Calculated properties

MEAM (force field) gives FeNi5 (P-62m) a C44 of 68.37 GPa, a Poisson's ratio (Voigt–Reuss–Hill average) of 0.303, a v_L (polycrystal) of 5.793 km s⁻¹, an aggregate shear-wave velocity V_S of 3.079 km s⁻¹ and a Debye temperature from elastic constants of 458.3 K.
HSE06 hybrid DFT predicts that C15 TiCo2 (Fd-3m) has a min. optical phonon freq. at Γ (imag. as negative) of -77.63 cm-1.
TASK predicts that BaCrNiAs2 (I-4m2) (remark: doubtful) has a net spin moment of 0.4 μ_B/atom.
r²SCAN+D3(BJ)-ATM+SOC predicts that Au3Cu (Cmmm) has a heat of formation of 0.0 eV per atom. Experimentally, Au3Cu (phase not stated) has a formation enthalpy of -16.1 kJ/mol, or -0.0417 eV/atom (298 K).